FrLiHgSe2 (I-4m2), sulfur incorporated on the selenium sublattice, 1 in 10 by r2SCAN+D3(BJ)-ATM => substitution energy -0.07 eV
nevskite (bismuth monoselenide), cadmium incorporated on the bismuth sublattice (site 2 of 3), 1 in 18 by r2SCANh (remark: doubtful: the step to a band edge, which was taken from another method's bands, may not hold here) => calculated gap between filled and empty levels 0.000 eV